La2ScInO6 (Fm-3m) was studied in SevenNet-l3i5 (machine-learned potential), where its average volume per atom equals 14 Å3/atom.